{"formula": "gaseous PdF(acac)", "case": "name: (acetylacetonato)fluoropalladium", "xc": "ωB97X-D3(BJ)", "Hirshfeld charge on Pd [e]": 0.70, "Hirshfeld charge on F [e]": -0.46, "Hirshfeld charge on the acac ligand [e]": -0.24}